We ran rev-vdW-DF2 on the sublimation of solid Ta2I10 to gaseous Ta2I10 (hypothetical molecular crystal isostructural with the Nb analogue, space group P-1, 1 f.u. per primitive cell) (remark: this method missed its lab check on differences between like compounds; probably too high, as the crystal has no thermal expansion or disorder; the crystal's vibrations may need more k-points) and found that its sublimation entropy at 298 K and 1 bar is 226 J/(mol K).
We ran rev-vdW-DF2 on the sublimation 1/2 Zr2(C6H15NSi)2(NMe2)4(s) → ZrC10H27N3Si(g) (C6H15NSi has SMILES CC(C)(C)[Si](C)(C)[N-2]) (molecular solid, P21/c, 2 f.u. per primitive cell) (remark: this method missed its lab check on differences between like compounds; probably too high, as the crystal has no thermal expansion or disorder; a very soft mode may overstate the entropy and pressure) and found that its sublimation entropy at 298 K and 1 bar is 238 J/(mol K).
When solid Al(C4H11N)(Me)Cl2 (C4H11N has SMILES CC(C)(C)N) (molecular crystal, P212121, Z = 4 (primitive cell)) is calculated with rev-vdW-DF2 (remark: this method missed its lab check on differences between like compounds; probably too high, as the crystal has no thermal expansion or disorder), the sublimation entropy at 298 K and 1 bar is 211 J/(mol K).
We ran rev-vdW-DF2 on solid Sn(tBu)Cl3 (molecular solid, P21/m, 2 f.u. per primitive cell) (remark: this method missed its lab check on differences between like compounds; probably too high, as the crystal has no thermal expansion or disorder) and found that its sublimation entropy at 298 K and 1 bar is 193 J/(mol K).